{"compound": "Ba2Zn7Ga", "space_group": "P-4m2", "method": "r2SCAN", "real part of the dielectric function at 633 nm": -12, "imaginary part of the dielectric function at 633 nm": 21}
{"compound": "tetragonal Al2 Au2 Cu1 Sc2 Zn1", "space_group": "P-4m2", "method": "r2SCAN", "real part of the dielectric function at 633 nm": -6.3, "imaginary part of the dielectric function at 633 nm": 20}
{"compound": "Zr2O", "space_group": "P42/mnm", "method": "r2SCAN", "real part of the dielectric function at 633 nm": 7.4, "imaginary part of the dielectric function at 633 nm": 19}
{"compound": "monoclinic copper gold germanide Cu2AuGe4", "space_group": "C2/m", "method": "r2SCAN", "real part of the dielectric function at 633 nm": -20, "imaginary part of the dielectric function at 633 nm": 28}
{"compound": "trigonal chromium rhodium oxide CrRh2O6", "space_group": "P-31m", "method": "r2SCAN", "real part of the dielectric function at 633 nm": 6.6, "imaginary part of the dielectric function at 633 nm": 5.0}
{"compound": "monoclinic Ni3 Sb2 Se2", "space_group": "C2/m", "method": "r2SCAN", "real part of the dielectric function at 633 nm": -6.0, "imaginary part of the dielectric function at 633 nm": 21}
{"compound": "ZrRh5Al4", "space_group": "P4/mmm", "method": "r2SCAN", "real part of the dielectric function at 633 nm": -2.3, "imaginary part of the dielectric function at 633 nm": 18}
{"compound": "La2Pd4Ga3Sb", "space_group": "P-4m2", "method": "r2SCAN", "real part of the dielectric function at 633 nm": -7.7, "imaginary part of the dielectric function at 633 nm": 16}
{"compound": "cubic intermetallic RhPtZnGa", "space_group": "F-43m", "method": "r2SCAN", "real part of the dielectric function at 633 nm": -1.2, "imaginary part of the dielectric function at 633 nm": 15}
{"compound": "LaGa3", "space_group": "C2/m", "method": "r2SCAN", "real part of the dielectric function at 633 nm": 4.1, "imaginary part of the dielectric function at 633 nm": 27}
{"compound": "cubic Laves phase UMn2", "method": "r2SCAN", "real part of the dielectric function at 633 nm": -7.6, "imaginary part of the dielectric function at 633 nm": 29}
{"compound": "orthorhombic intermetallic Mg8Au3Bi2", "space_group": "Cmmm", "method": "r2SCAN", "real part of the dielectric function at 633 nm": 0.71, "imaginary part of the dielectric function at 633 nm": 21}
{"compound": "L12 MnZn3", "method": "r2SCAN", "real part of the dielectric function at 633 nm": -2.2, "imaginary part of the dielectric function at 633 nm": 29}
{"compound": "monoclinic Ge1 Pt1 Se1", "space_group": "P21/c", "method": "r2SCAN", "real part of the dielectric function at 633 nm": 27, "imaginary part of the dielectric function at 633 nm": 18}
{"compound": "BaMg3Ni", "space_group": "Pm-3m", "method": "r2SCAN", "real part of the dielectric function at 633 nm": 7.5, "imaginary part of the dielectric function at 633 nm": 17}
{"compound": "monoclinic scandium hafnium zirconium nitride Sc3Hf2ZrN6", "space_group": "C2/m", "method": "r2SCAN", "real part of the dielectric function at 633 nm": -5.2, "imaginary part of the dielectric function at 633 nm": 0.96}
{"compound": "orthorhombic intermetallic Ru2CuAl3", "space_group": "Cmmm", "method": "r2SCAN", "real part of the dielectric function at 633 nm": 2.3, "imaginary part of the dielectric function at 633 nm": 18}
{"compound": "orthorhombic samarium nickel germanide SmNiGe3", "space_group": "Cmmm", "method": "r2SCAN", "real part of the dielectric function at 633 nm": 1.7, "imaginary part of the dielectric function at 633 nm": 22}
{"compound": "tetragonal scandium gallium germanide Sc3Ga2Ge3", "space_group": "I4cm", "method": "r2SCAN", "real part of the dielectric function at 633 nm": 1.5, "imaginary part of the dielectric function at 633 nm": 27}
{"compound": "orthorhombic intermetallic La3Ga3Al2", "space_group": "Cmcm", "method": "r2SCAN", "real part of the dielectric function at 633 nm": 1.1, "imaginary part of the dielectric function at 633 nm": 19}
{"compound": "La3Pt", "space_group": "Pnma", "method": "r2SCAN", "real part of the dielectric function at 633 nm": -12, "imaginary part of the dielectric function at 633 nm": 18}
{"compound": "monoclinic P2 S1 Se1 Y4", "space_group": "P2/m", "method": "r2SCAN", "real part of the dielectric function at 633 nm": 1.5, "imaginary part of the dielectric function at 633 nm": 1.2}
{"compound": "Cu3GeSe4", "space_group": "I-42m", "method": "r2SCAN", "real part of the dielectric function at 633 nm": 4.1, "imaginary part of the dielectric function at 633 nm": 5.4}
{"compound": "cubic La6 Mg2 N1 O1", "space_group": "Fm-3m", "method": "r²SCAN+rVV10", "real part of the dielectric function at 633 nm": -9.7, "imaginary part of the dielectric function at 633 nm": 19}
{"compound": "monoclinic intermetallic Mg2Ni2Ga", "space_group": "C2/c", "method": "r2SCAN", "real part of the dielectric function at 633 nm": -6.6, "imaginary part of the dielectric function at 633 nm": 18}
{"compound": "tetragonal intermetallic MnPt6In", "space_group": "P4/mmm", "method": "r2SCAN", "real part of the dielectric function at 633 nm": -0.84, "imaginary part of the dielectric function at 633 nm": 27}
{"compound": "tetragonal ordered LaMg0.2Zn0.8", "space_group": "P4/mmm", "method": "r2SCAN", "real part of the dielectric function at 633 nm": -5.3, "imaginary part of the dielectric function at 633 nm": 22}
{"compound": "cubic intermetallic MoCr4Ru", "space_group": "F-43m", "method": "r2SCAN", "real part of the dielectric function at 633 nm": -12, "imaginary part of the dielectric function at 633 nm": 45}
{"compound": "tetragonal intermetallic BaIrAl6", "space_group": "P4/mmm", "method": "r2SCAN", "real part of the dielectric function at 633 nm": -0.65, "imaginary part of the dielectric function at 633 nm": 12}
{"compound": "ScHfZn2", "space_group": "P4/mmm", "method": "r2SCAN", "real part of the dielectric function at 633 nm": 3.7, "imaginary part of the dielectric function at 633 nm": 21}
{"compound": "ZrAt2Br", "space_group": "Cmcm", "method": "r²SCAN+rVV10", "real part of the dielectric function at 633 nm": 5.8, "imaginary part of the dielectric function at 633 nm": 0.46}
{"compound": "tetragonal intermetallic MnRh2Cu", "space_group": "P4/mmm", "method": "r2SCAN", "real part of the dielectric function at 633 nm": -3.4, "imaginary part of the dielectric function at 633 nm": 28}